According to DFT (r2SCAN), a (1 0 0) slab of florenskyite (TiFeP) (top layer Ti, then Ti) has a work function of 3.7 eV. At the DFT (r2SCAN) level, a (0 0 1) slab of tetragonal BaAu2Sn2 (#129) (top layer half a layer of Ba, then Sn) shows a work function of 2.2 eV. At the DFT (r2SCAN) level, a (1 0 0) slab of C15 SrPd2 (top layer half a layer of Pd, then Sr) shows a work function of 3.1 eV. At the DFT (r2SCAN) level, the (001) surface of Ni2Pt (C2/m) (ending in Ni over Pt) shows a work function of 4.7 eV. At the DFT (r2SCAN) level, the (111) surface of La2Ag3Ga (Pmm2) (ending in 2 Ag over 2 La) shows a work function of 3.0 eV. At the DFT (r2SCAN) level, a (1 -1 0) slab of triclinic Cu2ZnSnSe3S (#1) (top layer CuSnSeS, then ZnSe) shows a work function of 5.3 eV. According to DFT (r2SCAN), a (0 0 1) slab of orthorhombic PrCoGa (#62) (top layer Pr, then Ga) has a work function of 2.1 eV. According to DFT (r2SCAN), a (1 1 0) slab of tetragonal Ti4CrSi3 (#140) (top layer half a layer of Ti, then Cr2Si2) has a work function of 4.0 eV. According to DFT (r2SCAN), the (011) surface of Sc7Pd2Se2 (Imm2) (ending in Sc over Sc and Se) has a work function of 3.0 eV. According to DFT (r2SCAN), a (0 0 1) slab of tetragonal Ca4AuSn3 (#123) (top layer half a layer of Ca, then Sn, Ca and Au) has a work function of 2.4 eV. According to DFT (r2SCAN), a (1 0 1) slab of zircon-type dysprosium chromate(V) (top layer Dy, then O) has a work function of 3.4 eV. At the r²SCAN+rVV10 level, a (10-11) slab of trigonal Ca9Bi3N2 (#164) (top layer Ca, then CaBi3) shows a work function of 3.2 eV. According to DFT (r2SCAN), a (0 0 1) slab of orthorhombic Y3Pd5 (#63) (top layer Pd, then 2 Y) has a work function of 3.7 eV. At the r²SCAN+rVV10 level, a (0 0 1) slab of monoclinic CaLa5Te6 (#12) (top layer 3 Te, then 3 La) shows a work function of 5.1 eV. According to DFT (r2SCAN), a (1 0 1) slab of tetragonal ordered Zr0.5Ti1.5Cu (#99) (top layer Cu, then Cu and ZrTi) has a work function of 4.0 eV. At the DFT (r2SCAN) level, a (0 0 1) slab of orthorhombic PdSn4 (#68) (top layer 2 Sn, then Pd) shows a work function of 4.4 eV.